N12 predicts that Ba2MnCrP4O14 (P1) (remark: doubtful: it includes the strain energy of another functional's geometry) has a BaCrP$_{2}$O$_{7}$–BaMnP$_{2}$O$_{7}$ mixing energy (P-1 endmembers as reference) of 2.018 meV per atom.